Calculations on the (100) surface of Li2PtF6 in P42/mnm (4.6 Å film) with HSE06 yield a calculated band-gap energy of 2.7 eV.